At the a learned potential level, Li2NbH7 (space group #1) shows an energy of the lowest competing structure from a structure search relative to this crystal (both relaxed with an MLIP only) of 27 meV per atom.
According to a learned potential, Sc4Be3Ge4 (space group #12) has an energy of the lowest competing structure from a structure search relative to this crystal (both relaxed with an MLIP only) of -16 meV per atom.